Calculated properties

La8Ge5Sb (I-4) | r2SCAN | ⟨q_Bader⟩(La) 1.39 e | ⟨q_Bader⟩(Ge) -1.88 e | ⟨q_Bader⟩(Sb) -1.69 e
rock-salt YSb (Fm-3m) | r2SCAN+rVV10 | ⟨q_Bader⟩(Y) 1.74 e | ⟨q_Bader⟩(Sb) -1.74 e
V4Mo2Ru3 (P-3m1) | r2SCAN | ⟨q_Bader⟩(V) 0.93 e | ⟨q_Bader⟩(Mo) -0.15 e | ⟨q_Bader⟩(Ru) -1.13 e
Mg3Pt12Si (P4/mmm) | r2SCAN | ⟨q_Bader⟩(Mg) 1.66 e | ⟨q_Bader⟩(Pt) -0.50 e | ⟨q_Bader⟩(Si) 1.01 e
Na5IO4Cl2 (Amm2) | r2SCAN | ⟨q_Bader⟩(Na) 0.88 e | ⟨q_Bader⟩(I) 2.54 e | ⟨q_Bader⟩(Cl) -0.88 e | ⟨q_Bader⟩(O) -1.29 e
Ir4Si5 (P2_1/m) | r2SCAN | ⟨q_Bader⟩(Ir) -1.67 e | ⟨q_Bader⟩(Si) 1.33 e
La2ScMg (P4mm) | r2SCAN | ⟨q_Bader⟩(La) 0.19 e | ⟨q_Bader⟩(Sc) 0.34 e | ⟨q_Bader⟩(Mg) -0.72 e
SrFeAl11 (C2/m) | r2SCAN | ⟨q_Bader⟩(Sr) 1.25 e | ⟨q_Bader⟩(Fe) -1.81 e | ⟨q_Bader⟩(Al) 0.05 e
SrAlGe3 (I4mm) | r2SCAN | ⟨q_Bader⟩(Sr) 1.42 e | ⟨q_Bader⟩(Al) 1.44 e | ⟨q_Bader⟩(Ge) -0.95 e
La3TaN4 (Pmn2_1) | r2SCAN | ⟨q_Bader⟩(La) 1.56 e | ⟨q_Bader⟩(Ta) 2.35 e | ⟨q_Bader⟩(N) -1.76 e
Sr2LaIn (P4mm) | r2SCAN | ⟨q_Bader⟩(Sr) 0.81 e | ⟨q_Bader⟩(La) 0.15 e | ⟨q_Bader⟩(In) -1.77 e
ZnFeTi(PO4)3 (R3c) | r2SCAN+U | ⟨q_Bader⟩(Zn) 1.48 e | ⟨q_Bader⟩(Fe) 2.07 e | ⟨q_Bader⟩(Ti) 2.48 e | ⟨q_Bader⟩(P) 3.90 e | ⟨q_Bader⟩(O) -1.48 e
Pr2MgGe2 (P4/mbm) | r2SCAN | ⟨q_Bader⟩(Pr) 1.30 e | ⟨q_Bader⟩(Mg) 0.88 e | ⟨q_Bader⟩(Ge) -1.74 e
Sc4TeSe2 (Cmcm) | r2SCAN | ⟨q_Bader⟩(Sc) 1.30 e | ⟨q_Bader⟩(Te) -1.72 e | ⟨q_Bader⟩(Se) -1.74 e
K2CdBe2S4 (C2/m) | r2SCAN | ⟨q_Bader⟩(K) 0.82 e | ⟨q_Bader⟩(Cd) 0.99 e | ⟨q_Bader⟩(Be) 1.68 e | ⟨q_Bader⟩(S) -1.50 e
ordered Zr0.5Ti2.5N2 (C2/m) | r2SCAN | ⟨q_Bader⟩(Zr) 1.94 e | ⟨q_Bader⟩(Ti) 1.17 e | ⟨q_Bader⟩(N) -1.95 e
Cr2Zn9Ga3 (P-3m1) | r2SCAN | ⟨q_Bader⟩(Cr) 0.50 e | ⟨q_Bader⟩(Zn) -0.05 e | ⟨q_Bader⟩(Ga) -0.18 e
PdRuO4 (P21/c) | r2SCAN | ⟨q_Bader⟩(Pd) 1.54 e | ⟨q_Bader⟩(Ru) 1.97 e | ⟨q_Bader⟩(O) -0.88 e
BaSr6Ca5 (Immm) | r2SCAN | ⟨q_Bader⟩(Ba) 0.48 e | ⟨q_Bader⟩(Sr) 0.67 e | ⟨q_Bader⟩(Ca) -0.90 e
BaLa2S4 (Cmcm) | r2SCAN+rVV10 | ⟨q_Bader⟩(Ba) 1.50 e | ⟨q_Bader⟩(La) 1.92 e | ⟨q_Bader⟩(S) -1.34 e
Ca6In5Al (Cmmm) | r2SCAN | ⟨q_Bader⟩(Ca) 1.30 e | ⟨q_Bader⟩(In) -1.31 e | ⟨q_Bader⟩(Al) -1.27 e
Ca2MnVO6 (P-1) | r2SCAN+U | ⟨q_Bader⟩(Ca) 1.61 e | ⟨q_Bader⟩(Mn) 1.85 e | ⟨q_Bader⟩(V) 2.38 e | ⟨q_Bader⟩(O) -1.24 e
Sr2Ag4In3Al (P-4m2) | r2SCAN | ⟨q_Bader⟩(Sr) 1.40 e | ⟨q_Bader⟩(Ag) -0.81 e | ⟨q_Bader⟩(In) -0.06 e | ⟨q_Bader⟩(Al) 0.61 e
AgGeIrO6 (C2/c) | r2SCAN | ⟨q_Bader⟩(Ag) 1.15 e | ⟨q_Bader⟩(Ge) 2.51 e | ⟨q_Bader⟩(Ir) 2.26 e | ⟨q_Bader⟩(O) -0.99 e